With DFT-r2SCAN, we obtain for InZnScO$_4$ [R3m] ((11$\bar{2}$0) plane strained biaxially by +2.25%) a hole mass (harmonic mean over directions) of 1.779 m_e, an energy relative to the unstrained cell of 8.278 meV/atom and a mean in-plane stress, positive in tension of 4.867 GPa.

With r²SCAN+D3(BJ), we obtain for cubic LaAlO3 [Pm-3m] (+3% uniaxial strain along [110], other dimensions held) a hole mass (harmonic mean over directions) of 0.928 m_e, an energy relative to the unstrained cell of 12.13 meV/atom and a uniaxial stress, positive in tension of 11.61 GPa.

Calculations on SnPbBr$_4$ [P4/nmm] with TASK yield a hole mass (harmonic mean over directions) of 1.166 m_e.

Calculations on SrBi2Ta2O9 [I4/mmm] (at 2 GPa) with mBJ (remark: doubtful) yield a hole mass (harmonic mean over directions) of 1.820 m_e.

With DFT-PBEsol, we obtain for rutile NiF$_2$ ((001) plane strained biaxially by -1.6%) a hole mass (harmonic mean over directions) of 5.590 m_e, a largest spin moment on one atom of 1.556 μB, an energy relative to the unstrained cell of 3.081 meV/atom and a mean in-plane stress, positive in tension of -2.879 GPa. In the lab, unstrained NiF2 (tetragonal, P42/mnm) shows an ordered moment of 2 μB (for Ni, 23 K).

With DFT-PBEsol, we obtain for α-LiH$_2$N [I$\bar{4}$] a hole mass (harmonic mean over directions) of 4.031 m_e.

Calculations on SnHfO4 [P-421m] (+3% uniaxial strain along [110]) with DFT-r2SCAN yield a hole mass (harmonic mean over directions) of 1.744 m_e, an energy relative to the unstrained cell of 12.14 meV/atom and a uniaxial stress, positive in tension of 10.66 GPa.

Calculations on GaIn$_3$Sc$_4$N$_8$ [Pm] with DFT (LDA) yield a hole mass (harmonic mean over directions) of 0.520 m_e.

Calculations on Ti$_3$N$_2$O$_3$ [Cmc2$_1$] with DFT (LDA) yield a hole mass (harmonic mean over directions) of 1.394 m_e.

Calculations on BiBa$_6$Na$_2$AsO$_{12}$ [R$\bar{3}$] with DFT (LDA) (remark: doubtful) yield a hole mass (harmonic mean over directions) of 3.037 m_e.

Calculations on ordered Al$_{0.5}$In$_{1.5}$O$_3$ [R$\bar{3}$] (R3-ordered, unlike-pair fraction 12%) with DFT-r2SCAN (remark: doubtful) yield a hole mass (harmonic mean over directions) of 1.422 m_e.

Calculations on Sn$_3$SSe$_5$ [R3] ((0001) plane strained biaxially by -1.5%) with PBE+D3 yield a hole mass (harmonic mean over directions) of 0.467 m_e, an energy relative to the unstrained cell of 4.232 meV/atom and a mean in-plane stress, positive in tension of -1.757 GPa.

Calculations on Zn$_4$TeSe$_2$S [P$\bar{4}$2m] with PW91 yield a hole mass (harmonic mean over directions) of 0.236 m_e, a shear modulus (Hill average) of 23.84 GPa, a Young's modulus (Hill average) of 62.13 GPa, an elastic constant C11 of 73.88 GPa and an elastic constant C12 of 42.21 GPa.

With vdW-DF-C09, we obtain for YH$_2$F [P4/mmm] (remark: doubtful) a hole mass (harmonic mean over directions) of 0.674 m_e.

With DFT (LDA), we obtain for SiO$_2$ [Fddd] ((001) plane strained biaxially by +1%) a hole mass (harmonic mean over directions) of 2.268 m_e.

With DFT (LDA), we obtain for GaAl4P5 [Imm2] (+0.5% uniaxial strain along [010]) a hole mass (harmonic mean over directions) of 0.306 m_e.